Simulation summary

compound	space group	system	theory	remark	result
CH₂N(ads) → HCN(ads) + H(ads) on HfN(100) with mixed Hf/N termination	-	-	rev-vdW-DF2	-	d(C–H) at the transition state for the bond being cleaved 1.61 angstrom; magnitude of the TS imaginary frequency with the slab atoms held fixed 817 cm^-1; net Bader charge of the adsorbate at the transition state -1.42 e; E_ZPE(TS) − E_ZPE(IS) -0.13 eV
reaction Ir(CH2CHCHCH2)Cp(g) + 121/12 O2(g) → Ir(s) + 9 CO2(g) + 10/3 H2(g) + 13/6 H2O(g)	-	-	optB88-vdW//rev-vdW-DF2	this method missed its lab check, putting depositions too far uphill	electronic energy change of the reaction, ΔE -42.65 eV; ΔrG at 200 °C, pi = 1 bar for every gas -44.68 eV; ΔrG at 300 °C, pi = 1 bar for every gas -45.05 eV; ΔrG at 400 °C, pi = 1 bar for every gas -45.43 eV
[GaI(H₂O)₅]²⁺ in aqueous solution	-	S = 0 state in an octahedral environment	B3LYP-D4/C-PCM with no outer waters	-	highest harmonic vibrational frequency 3798 cm^-1
CH₃C(CH)CH₃* → CH₃C(C)CH₃* + H* on the Mo/N-terminated β-Mo₂N(001) surface	-	-	RPBE//rev-vdW-DF2	not checked against measurements	ΔE_rxn (species adsorbed separately) -0.50 eV
bare Ru(0001) vs. methylated a-SiO₂ as a SiOCH model (2.8 nm⁻² Si-CH₃, 1.4 nm⁻² OH)	-	initial uptake of tricarbonyl(2,3-dimethylbutadiene)ruthenium after the inhibitor bis(dimethylamino)dimethylsilane (100 Pa; a layer with a one-molecule gap in each cell wherever it stays, which leaves SiOCH with none), 10 Pa precursor partial pressure	transition-state theory on rev-vdW-DF2//r2SCAN+rVV10 (no better than guessing on published processes)	this method missed its lab check on sticking probabilities; first steps on ideal surfaces, not a film's selectivity; one patch of a glass that a learned potential made; the slab may have a lower form; this approach missed its lab check on selectivity; uptake on Ru(0001) may be too high; uptake on SiOCH may be too low	log10 of the uptake selectivity for Ru(0001) over SiOCH (ratio of rates) at 150 °C 14.3
Gd,Sc-codoped t-Hf₀.₅Zr₀.₅O₂ (P42/nmc) with 6.25% Gd and 6.25% Sc on the cation sublattice and 3.12% of O sites vacant for charge compensation	-	σ = 0, single SQS configuration, Hf₁₄Zr₁₄Gd₂Sc₂O₆₂	DFT-PBEsol	not checked against measurements; the tetragonal cell is distorted, and is tetragonal only on average	direction-averaged optical permittivity 5.27
[Fe(CH₃S)(H₂O)₅]²⁺ in aqueous solution	-	octahedral, sextet, ligand bound by 1 thiol S; ligand, in any protonation state: methanethiolate	ωB97M-V/SMD//B3LYP-D4 with no outer waters	a ligand is largely a radical, so the oxidation state is only formal	energy of the highest occupied molecular orbital -9.445 eV; LUMO energy (may be a diffuse state) -2.292 eV; ΔG_solv (implicit solvent) -883.8 kJ mol⁻¹; electric dipole moment with respect to the center of mass 12.30 D
(111)-oriented silicon in which every top surface atom carries one H atom	-	etch step (*Si)SiH(OH)2 + HF(g) → *SiH + SiHF(OH)2(g) (HF breaking the last Si-Si back bond), 1.15 nm² supercell	HSE06-D3(BJ)//r2SCAN+rVV10 with a CCSD(T) cluster correction	r2SCAN+rVV10 missed its lab check on barriers	energy barrier from the adsorbed reactants to the transition state 1.82 eV; barrier height relative to the separated reactants 1.43 eV; backward barrier from the surface-bound products 3.03 eV
amorphous InGaZnO₄ generated with a cooling rate of 270 K/ps	-	Zn atom (bonded to 4 O; 2.63 Å from the defect) at an O vacancy holding one H (charge -1; as H on metal; the missing O was bonded to 2 In and 1 Ga; nearest metals Zn at 1.5 Å, In at 1.9 Å, Zn at 2.1 Å, Zn at 2.6 Å and Ga at 3.0 Å)	DFT (r2SCAN)	such values missed their lab check; a learned potential made the glass; metals trap two of the electrons, and in HSE06 such forms are almost never as stable as charge +1; includes a lasting rearrangement of the glass	⁶⁷Zn quadrupole coupling constant (C_Q) 35.6 MHz; EFG tensor asymmetry 0.43
dissociative attachment process e + CHCl₂I → H + CCl₂I⁻ in the gas phase	-	-	PBE0-D3(BJ)//ωB97X-D3(BJ)	not checked against measurements	thermodynamic threshold (T = 0 K) 1.70 eV
m-Hf₀.₅Zr₀.₅O₂ (space group P21/c) with substitutional Ga at 3.12% of cation sites and F at 1.56% of anion sites	-	σ = 0, single SQS configuration, Zr₁₆Hf₁₅GaO₆₃F	r2SCAN+rVV10	not checked against measurements	shortest pseudocubic lattice parameter 5.110 angstrom; intermediate pseudocubic lattice parameter 5.193 angstrom; pseudocubic long-axis length 5.289 angstrom
α-cristobalite SiO₂(101) surface with 4.9 single silanol groups per nm²	-	O atom (in C6H20HfN3O3Zr; bonded to H, Zr and Hf) of the adsorbed product of the step Zr-O-H* + Hf(NMe2)4 → Zr-O-Hf(NMe2)3* + HNMe2 (earlier: ZrCl4 binds at O-H and loses Cl as HCl, then H2O replaces the grafted group's Cl with OH, releasing HCl (three times)), adsorbed at a surface density of 0.61 × 10¹⁴ per cm²	r2SCAN on r2SCAN+rVV10 geometries	the product may have lower forms	ground-state QTAIM charge of O -1.34 e; final-state partial charge on O from Bader analysis, including the charge of the core hole -0.86 e; gain in QTAIM electron population of the adsorbate due to the core hole (exaggerates the charge transfer) 0.14
clean (1̄11) face of ZrO₂ in the monoclinic phase	-	F atom (bonded to 2 Zr of the surface) of reacted NF3 (split into NO (with O from the slab, with no bond to the surface) and 3 × F (on Zr)), adsorbed at a surface density of 0.75 × 10¹⁴ per cm²	r2SCAN ΔSCF on r2SCAN+rVV10 geometries	its lab check passed, but had no case like this; other products may be lower	F 1s core-electron binding energy (CEBE) from the adsorbate-free substrate's vacuum level on a scale anchored to one measured line 690.09 eV
free-standing (11-20) film of 3 cation layers cut from hexagonal (P-3m1) La2O3	-	indexing cell: 3.9 × 3.9 × 6.1 Å, adsorbates: none	r2SCAN+rVV10	not checked against measurements	surface stress component parallel to the 6.08 Å lattice vector (positive = tensile) 0.07 N/m; transverse surface stress (90° to the 6.08 Å cell axis, tensile > 0) 1.58 N/m; absolute shear surface stress along the 6.08 Å lattice vector 0.81 N/m
amorphous In-Ga oxide (In:Ga = 1:2)	-	O atom (neighbours Ga at 1.86 Å (which has 5 O), In at 2.04 Å (5 O), In at 2.14 Å (6 O); H at 2.26 Å; 2.26 Å from the defect) at interstitial H (charge -1; as H on metal; nearest metals Ga at 1.5 Å, Ga at 2.1 Å, In at 2.8 Å, Ga at 2.8 Å and In at 2.9 Å)	r2SCAN ΔSCF	not checked against measurements; a learned potential made the glass; usually not the lowest form at this charge; without the cell's charged background, about 0.2 eV higher per unit of positive charge	O 1s binding energy relative to the average for oxygen in the defect-free film -0.35 eV
aq. reaction producing GeF(OH)₃ + SH(GeH₃) from HF + Ge(OH)₃(SGeH₃)	-	in pure water, 1 M undissociated molecules, continuum solvation only	ωB97M-V/SMD//B3LYP-D4	checked against only a few measurements; the continuum hydrates HF too weakly	Gibbs free energy change for the reaction at 25 °C -20.0 kJ mol⁻¹; electronic energy of reaction -3.0 kJ mol⁻¹
4H-SiC(0001), with one H on each top Si atom	-	butanethiol adsorbed, 0.98 nm² cell	transition-state theory on optB88-vdW//r2SCAN+rVV10	not checked against measurements; on the hexagonally stacked one of this polytype's two terraces	common logarithm of k_des in s⁻¹ for the molecularly adsorbed species leaving intact at 150 °C 11.6; common logarithm of k_des in s⁻¹ for the molecularly adsorbed species leaving intact at 250 °C 12.6
Re	P6₃/mmc, #194	Hᵢ migration, direction of maximum diffusivity [001], in H₂ at 1 bar, extrapolated from infinite dilution, quantum tunneling and compound phases not considered	r2SCAN+rVV10 + harmonic transition-state theory on rescaled r2SCAN geometries and vibrations	the same calculation in r2SCAN missed its lab check on activation energies	common logarithm of the permeability coefficient in atoms per metre per second at 100 °C 10.7; common logarithm of the permeability coefficient in atoms per metre per second at 400 °C 14.5; common logarithm of the permeability coefficient in atoms per metre per second at 800 °C 16.2
the sublimation Mo2(iPr-amd)2(OAc)2(s) → Mo2(iPr-amd)2(OAc)2(g)	-	molecular crystal, space group P-1, 1 formula unit per primitive cell	r2SCAN+rVV10//rev-vdW-DF2	the same calculation in rev-vdW-DF2 missed its lab check on differences between like compounds	sublimation energy excluding zero-point and thermal contributions 183.9 kJ mol⁻¹; ΔH_sub(298 K) estimated as ΔE_static − 2RT 178.9 kJ mol⁻¹
β-Si₃N₄	-	antisite Si on the N sublattice next to a N vacancy, charge state +2, C1 symmetry	PBEsol at r2SCAN's lattice	-	length of the defect's Si-N bond 1.929 angstrom
wz-GaN:Be,Zr with 16.7% Be and 16.7% Zr as percentages of all cation sites	-	σ = 0, single SQS configuration, Ga₃₂Be₈Zr₈N₄₈	DFT (LDA)	the same calculation in r2SCAN+rVV10 missed its lab check	optical dielectric constant normal to the c-axis 6.37; ε∞ (E ∥ c) 6.53
the reaction Ti(CH3CH(CH3)O)* → Ti* + CH3CH(CH3)O* on Si-terminated C54-TiSi2(111)	-	-	r2SCAN+rVV10//rev-vdW-DF2	the same calculation in rev-vdW-DF2 missed its lab check; no saddle was found on the path	E_max(proposed path) − E(adsorbed reactant) 1.21 eV
bare Co(0001)	-	reaction Ru(EtCp)2 → Ru(EtCp)* + EtCp* (Ru(EtCp)2 = bis(ethylcyclopentadienyl)ruthenium) at a full inhibitor layer of aniline (bound by aniline → C6H6N* + ½ H2; 2.0 per nm²), 1.47 nm² cell	r2SCAN+rVV10	not checked against measurements; from a constrained structure, not a true saddle; the inhibitors move aside, over an unknown barrier	TS energy relative to separated reactants 1.05 eV; Ea from the adsorbed state 1.92 eV; ΔETS = ETS(with inhibitor) − ETS(without inhibitor), best site on each surface 1.67 eV
a shorted capacitor of tetragonal (P4mm) KNbO3 (001) between TiC(001) electrodes	-	16 cation planes thick, ending in NbO2 below and KO above, rock-salt TiC strained to fit the film, abrupt single-domain model, polarized away from the top interface, at the interface that the polarization points toward	r2SCAN+rVV10	not checked against measurements; the electrode is strained by up to 8.1%	interfacial Nb–Ti contact density (Nb in the film, Ti in the electrode) 25.4 per nm²; closest Nb(film)···Ti(electrode) contact 2.99 angstrom; mean interfacial bond length between film Nb and electrode Ti 3.00 angstrom